rev-vdW-DF2 run on Ir(CH2CCH2)(CO)3 adsorbed on Ir(111) precovered with 6.2 CH3C per nm², 1.61 nm² cell (remark: an adsorbed state may be short-lived) finished: shortest iridium-iridium bond from adsorbate to surface = 2.60 Å, shortest C-Ir distance (adsorbate C, surface Ir) = 1.91 Å, maximum Ir-C bond length within the adsorbate = 2.26 Å, d_max(C-C) within the adsorbate = 1.50 Å, maximum C-O bond length within the adsorbate = 1.19 Å
rev-vdW-DF2 run on adsorbed IrF6 on IrAl(110) (mixed Al/Ir termination, CH3CH(CH2)CH3 precoverage 2.9 nm⁻²), slab cell with a surface area of 1.02 nm² finished: shortest iridium-iridium bond from adsorbate to surface = 2.85 Å, shortest F-Al distance (adsorbate F, surface Al) = 1.77 Å, maximum Ir-F bond length within the adsorbate = 2.29 Å